Calculated properties

Mg3Nb2O8 (C2/m), -1.5% uniaxial strain along [001]
functional: r2SCAN meta-GGA
lowest zone-center optical phonon frequency (negative if imaginary): 124.8 cm⁻¹

YScC (P2/m, No. 10), +2.4% strain along [010], no Poisson relaxation
functional: HSE06 hybrid DFT
lowest zone-center optical phonon frequency (negative if imaginary): 116.7 cm⁻¹